Simulation summary

SnZrLaKO6 (I-4), +2% equibiaxial strain in (110), other strain components zero / LDA / theoretical E_gap 3.23 eV